First-principles data

Calculations on Si substituting for Ni at the coincidence interface of Si-terminated NiSi2(111) with N-terminated TiN(111) (7:12 surface-cell coincidence at 10.9° rotation, TiN strained by -2.8% and -2.8%, one antisite atom per 0.88 nm²) with DFT (r2SCAN) (remark: not checked against measurements; an idealized interface, with no sites tried inside the TiN) yield a minimum segregation energy over all sites, relative to a substitutional site in bulk NiSi₂ (negative if bound) of -1.54 eV.